With r2SCAN on HSE06 geometries, we obtain for O on N's site next to Ti on Al's site in wurtzite AlN (P63mc) (charge +1, spin 1/2, about Cs symmetry, nucleus: Al with 4 N at 1.87 to 1.90 Å, 3.16 Å from the atom with the most spin, mean of 2 alike) a ²⁷Al C_Q of -2.15 MHz and a spin density integrated over the atom's Voronoi cell of 0.004 electrons. Calculations on the N_O-Va_Al associate in theta-Al2O3 (charge -2, spin 1, on the Al site with 4 O at a mean 1.77 Å and the O site with 3 Al at a mean 1.83 Å, about Cs symmetry, nucleus: Al with 6 O at 1.81 to 2.08 Å, part of the defect, 6.33 Å from the atom with the most spin) with PBEsol on HSE06 geometries yield a ²⁷Al C_Q of -11.4 MHz and a spin density integrated over the atom's Voronoi cell of 0.000 electrons.